(110)-oriented Ti2WIn surface (Fm-3m)
functional: r²SCAN
work function Φ: 4.58 eV

γ-Mg2GeO4
functional: r²SCAN
single-particle level of the hole polaron measured from the VBM: 1.87 eV
EST (hole): 0.637 eV